Formula & System & Theory & Remark & Zero-point vibrational energy correction to the permeation barrier height [eV] \\
\hline
amorphous As2Se3 & one Ar atom, at one cell's bottleneck, centred 1.73 Å from the nearest atom of the undisturbed glass, closest contact Ar to As 3.21 Å & r2SCAN+rVV10 & not checked against measurements; a learned potential made the glass; the top is approximate, as no saddle converged & 0.02 \\